DFT results

- C2H6N10O2 [P-1], at 1.5 GPa: LDA (remark: doubtful) hole eff. mass (directional harmonic avg.) 3.973 m0